Computed values

The (001) surface of double perovskite Sr2YSbO6 was studied in r2SCAN+rVV10 (remark: from the mean of two faces 1.2 eV apart; about 1.5 eV more on a face of like energy), where its E_vac − E_CBM (semilocal DFT) equals 0.46 eV and its ionization potential (semilocal DFT) equals 5.29 eV.
Within r2SCAN+rVV10, the (0001) surface of K3GaV2O8 [P-3m1] (remark: about 0.5 eV more on a face of like energy; the crystal distorts in a learned potential) is found to have an E_vac − E_CBM (semilocal DFT) of 2.49 eV and an ionization potential (semilocal DFT) of 6.26 eV.